DFT results

According to r²SCAN, Ta5As4Se (P-6m2) has a bulk modulus B of 182 GPa.
According to r²SCAN+rVV10, HfTi2B6 (R-3m) has a bulk modulus B of 260 GPa.